a free-standing (100) film of 8 cation layers cut from tetragonal (P42/nmc) Hf0.5Zr0.5O2, indexed on a 3.6 × 3.6 × 5.2 Å cell, Hf and Zr in alternate planes, with 1 × (O replaced by 2 Cl) on each face per 37 Å² cell; r²SCAN+rVV10 (remark: not checked against measurements); surface stress σ_s parallel to the 5.18 Å side of the cell (+ tensile, − compressive) -0.53 N/m; surface stress τ transverse to the 5.18 Å unit-cell edge (τ > 0 tensile) 1.20 N/m; absolute value of the shear surface stress τ_xy with x parallel to the 5.18 Å lattice vector 0.17 N/m